First-principles data

| crystal | symmetry | method | remark | highest-frequency Γ mode without LO–TO splitting [cm^-1] |
|---|---|---|---|---|
| LaSbO4 | C2/c, monoclinic | SevenNet-0 (machine-learned potential) | without LO-TO splitting | 668 |
| Pt4NiCu4 | I4/mmm, tetragonal | r2SCAN | without LO-TO splitting | 212 |
| Be2HgZn3S6 | C2, monoclinic | PBEsol | without LO-TO splitting | 552 |
| Pd8AgZn2 | Immm | PBEsol | without LO-TO splitting | 236 |
| RhPtCu2 | R3m, rhombohedral | PET-OMAD-S (machine-learned potential) | without LO-TO splitting | 255 |
| PbSbO2I | P21/m, monoclinic | r2SCAN | without LO-TO splitting | 570 |
| D022-TiNi3 | - | MEAM (force field) | without LO-TO splitting | 338 |
| Mn3Ni | P63/mmc, hexagonal | MEAM (force field) | without LO-TO splitting | 245 |
| PdPt2NiGe2 | P3m1, trigonal | MACE-MPA-0 (machine-learned potential) | without LO-TO splitting | 229 |
| K4MgCdSn2 | P-6m2 | PBEsol | without LO-TO splitting | 202 |
| Bi2Sb4Se4Te5 | Cm, monoclinic | PET-OMAD-S+D3(BJ) (machine-learned potential) | without LO-TO splitting | 177 |
| Fr2WOCl5 | I4mm, tetragonal | PET-MAD-S 1.6 (machine-learned potential) | without LO-TO splitting | 967 |
| ScHfNi | Pnma, orthorhombic | PBEsol | without LO-TO splitting | 240 |
| CsRbO2Cl | Cm | PBEsol | without LO-TO splitting | 1184 |
| ordered Na0.8Li0.2I | Immm, orthorhombic | PET-MAD-S 1.6 (machine-learned potential) | without LO-TO splitting | 207 |
| TaIr2Cu | I4/mmm, tetragonal | PBEsol | without LO-TO splitting | 205 |
| Mn2Pd3 | I4/mmm, tetragonal | PBEsol | not the ground state; without LO-TO splitting | 230 |
| ScPd3Au3 | R-3, rhombohedral | PBEsol | without LO-TO splitting | 214 |
| ordered Sn0.2Ge0.4Si0.4 | C2/m, monoclinic | MACE-MPA-0 (machine-learned potential) | without LO-TO splitting | 370 |
| Cr4GeC2As | P-6m2, hexagonal | PET-OMat-S (machine-learned potential) | without LO-TO splitting | 642 |
| Rb2LiAs | Cmcm, orthorhombic | PET-MAD-S 1.6+D3(BJ) (machine-learned potential) | without LO-TO splitting | 497 |
| Nb8Ir | Fmmm, orthorhombic | PBEsol | without LO-TO splitting | 230 |
| CdSn2S3 | Imm2, orthorhombic | LDA | doubtful; without LO-TO splitting | 263 |
| Mg5NiZn4 | P4/mmm, tetragonal | PET-OMat-S (machine-learned potential) | without LO-TO splitting | 295 |
| GaVO4 | Cmcm, orthorhombic | CHGNet 0.3.0 (machine-learned potential) | without LO-TO splitting | 846 |
| InAl4P2As3 | Cm, monoclinic | PET-OMat-S (machine-learned potential) | without LO-TO splitting | 418 |
| PtPd8As2 | C2/m | MACE-MPA-0 (machine-learned potential) | without LO-TO splitting | 224 |
| CaPtCuGa2 | P4/nmm, tetragonal | PET-OMat-S (machine-learned potential) | without LO-TO splitting | 212 |
| MgAgCu2 | I4/mmm | PBEsol | without LO-TO splitting | 285 |
| BaSrSi | Pnma, orthorhombic | PET-OMat-S+D3(BJ) (machine-learned potential) | without LO-TO splitting | 219 |
| Zr6InC | R-3, rhombohedral | PBEsol | without LO-TO splitting | 575 |
| ordered In0.6Ga0.4P | Imm2, orthorhombic | PBEsol | without LO-TO splitting | 362 |